Computed values

A neutral magnesium antisite on the zinc site in Mg₆ZnGa intermetallic in C2/m, #12 (32-site supercell, all Δμ = 0 relative to the elemental phases) was studied in r²SCAN+SOC (remark: doubtful: it includes the strain energy of another functional's geometry), where its formation energy equals 0.04 eV.